Compound  Space group  Theory  Remark  E_mix (ref. AgGaTe2 and NaGaTe2, both I-42d) [meV per atom]
NaAgGa2Te4  I-4  SOGGA  doubtful: the cell and its end members may not have kept one structure  30.99